First-principles data

single Pd atom on Se-deficient freestanding monolayer 1H-WSe2, one Se atom removed from the top surface (at the saddle point for penetration through the sheet) was studied in r2SCAN+rVV10, where its structural deformation energy of the sheet equals 5.83 eV.
single Li atom on free-standing monolayer 1H-WSe2 with a V_WSe3 vacancy complex (one W and three neighbouring Se, cut from the upper face) (at the saddle point for penetration through the sheet) was studied in r2SCAN+rVV10, where its structural deformation energy of the sheet equals 0.61 eV.
one Mo atom on a substrate-free GaS single layer with an isolated S vacancy in the uppermost S plane (at the saddle point for penetration through the sheet) was studied in r2SCAN+rVV10, where its structural deformation energy of the sheet equals 2.92 eV.
Within r2SCAN+rVV10, Ni (single atom) / free-standing pristine 1L 1H-WS2 (at the saddle point for penetration through the sheet) is found to have a structural deformation energy of the sheet of 3.36 eV.